Computed values

With HSE06 hybrid DFT, we obtain for the (100) facet of tetragonal Nb₂HfN (P4/nmm, No. 129) (thickness t = 6.5 Å) (remark: doubtful: it includes the strain energy of another functional's geometry) a surface energy σ of 2.54 J/m².
With PBEsol+DMFT, we obtain for monoclinic V₅S₈ (C2/m, No. 12) a largest persistent d-electron local moment in the paramagnet of 1.883 μB and a largest instantaneous d-shell moment m_inst of 2.357 μB.
With DFT-LDA, we obtain for the (001) facet of rocksalt YSe (Fm3̄m, No. 225) (thickness t = 8.5 Å) a mean density of states in a window of roughly ±0.2 eV centred on E_F of 0.426 states/eV per atom.
Calculations on monoclinic RuFe₂CrNb₂ (C2/m, No. 12) with RPA@PBEsol (remark: doubtful: it includes the strain energy of another functional's geometry) yield an energy of mixing ΔE_mix (reference states: Nb₂CrFe₃ and Nb₂CrRu₃, both in space group R3̄m) of 1.295 meV/atom.